First-principles data

compound, case, theory, Wiberg bond order between the central Ge and the leaving O, IAO partial charge of the central Ge [e], intrinsic atomic orbital (IAO) charge of the departing oxygen [e]
second transition state in the aqueous cleavage of the Ge-O bond of Ge(OH)3-OSiH3 (a cluster model of SiGe's oxide) by HF2⁻, "2 further explicit waters, etchant at 1 mol/L, associative path; at this point: Ge-O breaks and H transfer", ωB97M-V/SMD//B3LYP-D4, 0.19, 1.80, -0.90
first-formed intermediate in the aqueous reaction of H3PO4 with the GeO2 model cluster Ge(OH)3-OGe(OH)3 that cleaves the germanium–oxygen bond, "1 further explicit water, etchant at 1 mol/L, associative path; at this point: adduct", ωB97M-V/SMD//B3LYP-D4, 0.69, 1.75, -0.94